DFT results

Mg5InAl9Te20 (P1) was studied in r2SCAN+rVV10, where its net spin moment equals 0.00 μ_B/atom.